Simulation summary

dimerized Si(100)-(2×1) slab with one Si–NH2 and one Si–H bond per dimer (all Si–NH2 on the same side of the row), band of the antisymmetric N-H stretch of NH2 bonded to Si (4 modes per cell) at the reacting site before the step N-H* + HfCl4 → N-HfCl3* + HCl, supercell cross-section 1.2 nm²
functional: rev-vdW-DF2
remark: not checked against measurements
IR intensity per cell with the field normal to the surface: 1.5 km/mol

α-cristobalite SiO2(101) slab bearing 4.9 single silanols (≡Si-OH) per square nanometer of surface, band of the antisymmetric C-H stretch of CH2 bonded to C and Si (mixed with the antisymmetric C-H stretch of CH2 bonded to two C; one mode per cell) at the reacting site after the step O-H* + Si(nPr)(OMe)3 → O-Si(nPr)(OMe)2* + MeOH, supercell cross-section 1.6 nm²
functional: PBEsol
remark: not checked against measurements; the product may have lower forms
IR intensity per cell with the field normal to the surface: 0.0 km/mol